r2SCAN meta-GGA run on TmNi2Al3 [P6/mmm] finished: elastic tensor component C11 = 224 GPa, elastic tensor component C12 = 77.2 GPa, elastic tensor component C13 = 68.9 GPa, elastic tensor component C33 = 269 GPa, elastic tensor component C44 = 84.3 GPa
r2SCAN+rVV10 run on C11H11N3O2S [P-1, no. 2] finished: elastic tensor component C24 = -0.5 GPa, elastic tensor component C25 = 1.2 GPa, elastic tensor component C26 = -3.8 GPa, elastic tensor component C34 = 0.1 GPa, elastic tensor component C35 = 3.0 GPa, elastic tensor component C36 = 1.9 GPa
r2SCAN+rVV10 run on CuISe3 [R-3m, no. 166] finished: elastic tensor component C11 = 61.6 GPa, elastic tensor component C12 = 23.2 GPa, elastic tensor component C13 = 14.6 GPa, elastic tensor component C33 = 26.1 GPa, elastic tensor component C44 = 11.7 GPa, elastic tensor component C14 = -1.2 GPa
r2SCAN+U run on Ca3Fe7Si6O24 [P1] finished: elastic tensor component C11 = 248 GPa, elastic tensor component C12 = 106 GPa, elastic tensor component C13 = 107 GPa, elastic tensor component C22 = 252 GPa, elastic tensor component C23 = 103 GPa, elastic tensor component C33 = 258 GPa